Computed values

We ran LAK on r2SCAN geometries on a Zn atom (bonded to 4 O; 3.71 Å from the defect) at an O vacancy holding two H (charge +2; as one H on metal and a hydroxyl; the missing O was bonded to 1 In, 1 Ga and 1 Zn; nearest metals In at 2.0 Å, Ga at 2.0 Å, Zn at 2.5 Å, Zn at 2.9 Å and Ga at 2.9 Å) in amorphous InGaZnO$_{4}$ quenched at 3 K/ps (remark: such values missed their lab check; a learned potential made the glass) and found that its zinc-67 quadrupolar coupling C_Q is -13.8 MHz.